DFT results

We ran G0W0 with the Wannier-Mott model (from r2SCAN) on trigonal AcGaN2 in P3121 and found that its energy of the lowest direct exciton by G0W0 and the Bethe-Salpeter equation is 3.21 eV.
We ran G0W0 with the Wannier-Mott model (from r2SCAN) on 3C-CSi in F-43m (remark: with the binding by the Wannier-Mott model) and found that its energy of the lowest direct exciton by G0W0 and the Bethe-Salpeter equation is 5.95 eV.
When cubic Au3BrRb4 in Im-3m is calculated with G0W0 with the Wannier-Mott model (from r2SCAN), the energy of the lowest direct exciton by G0W0 and the Bethe-Salpeter equation is 2.84 eV.
When orthorhombic ordered Ga0.5Al0.5P in Pmc21 is calculated with G0W0 with the Wannier-Mott model (from r2SCAN) (remark: with the binding by the Wannier-Mott model), the energy of the lowest direct exciton by G0W0 and the Bethe-Salpeter equation is 2.57 eV.
We ran G0W0 with the Bethe-Salpeter equation (from r2SCAN) on triclinic BrF4LiMoO in P1 and found that its energy of the lowest direct exciton by G0W0 and the Bethe-Salpeter equation is 1.30 eV and its binding energy of the lowest singlet exciton on G0W0's levels is 1.36 eV.
We ran G0W0 with the Bethe-Salpeter equation (from r2SCAN) on orthorhombic MgN2Si and found that its energy of the lowest direct exciton by G0W0 and the Bethe-Salpeter equation is 6.37 eV and its calculated binding energy of the exciton that the optical gap counts is 0.36 eV.
We ran G0W0 with the Bethe-Salpeter equation (from r2SCAN) on orthorhombic FO2V in Pnma and found that its energy of the lowest direct exciton by G0W0 and the Bethe-Salpeter equation is 3.22 eV and its binding energy of the lowest singlet exciton on G0W0's levels is 1.49 eV.